DFT results

- Ba₂SrTi₃O₉ (Cm, no. 8), +1% biaxial strain in the (001) plane: PBE+U direction-averaged hole mass m_h (harmonic mean) 1.234 m0
- Cu₃NiO₃ (R3̄c, no. 167): r²SCAN calculated E_CBM − E_VBM over the mesh k-points only (may exceed the true E_g, taken as 0 if below 0.1 eV) 0.00 eV
- ordered Hf₀.₂₅Zr₀.₇₅O₂ (C222, no. 21), -1.5% biaxial strain in the (100) plane: GGA-PBE volume per atom 14.4 Å3/atom
- CoAg2Al (P3m1), at 10 GPa: EAM (force field) volume per atom 14.4 Å3/atom
- Hf₂RuNiSi₂ (R3̄m, no. 166), at 3 GPa: PET-OMat-S (machine-learned potential) volume per atom 17.0 Å3/atom
- Co₂PtAl (Pmmm, no. 47): WC DOS within ~0.2 eV of E_F 1.154 states/eV per atom, average Fermi velocity 2.361 10⁵ m/s, spin polarization near the Fermi level -61.17 %, highest spin moment of any atom 1.114 μ_B
- CdTi₂GeO₆ (R3, no. 146): SevenNet-l3i5 (machine-learned potential) lowest optical-branch frequency at the BZ center (negative for an imaginary mode) 92.99 cm^-1
- ordered AlP₀.₇₅As₀.₂₅ (Amm2, no. 38): GGA-PBEsol volume per atom 21.1 Å3/atom
- Ga5PSb4 (P4/mmm), at 1.5 GPa: LDA calculated band-gap energy 0.00 eV
- Mo₃CrN₄ (P6̄m2, no. 187): GGA-PBEsol volume per atom 9.3 Å3/atom
- ditantalum pentoxide (C2/m, no. 12), started as C2: LDA mass density 7.988 g/cm^3, mean nearest-neighbor separation 1.911 angstrom, lattice constant a 7.074 angstrom, b 7.546 angstrom, c-axis length 3.778 angstrom, lattice angle β of the conventional cell 114.3 deg [experiment: Ta2O5 (phase not stated): density = 8.311 g/cm³]
- Hf3ZrSSe7, sheet: GGA-PBEsol ionisation energy 5.52 eV